## GaTaC2 [P63mc]
GW (G0W0@PBE) results
computed min. direct gap: 1.470 eV

## PbCu2 [I4/mmm]
PET-OMat-S (machine-learned potential) results
remark: without LO-TO splitting
highest phonon wavenumber at q = 0 (without LO–TO splitting): 176 cm⁻¹

## C6 Hf1 Nb1 Ti4 [P3m1]
PET-MAD-S 1.6 (machine-learned potential) results
elastic modulus C44: 189.6 GPa
Poisson's ratio (Voigt–Reuss–Hill average): 0.206
longitudinal sound speed in the polycrystalline material: 8.402 km s⁻¹
aggregate shear-wave velocity VS: 5.112 km s⁻¹
elastic Debye temperature θD: 761.2 K

## Mg1 O2 Zn1 [Imma]
r2SCAN+rVV10 results
remark: doubtful: it includes the strain energy of another functional's geometry
formation energy per atom: -2.36 eV/atom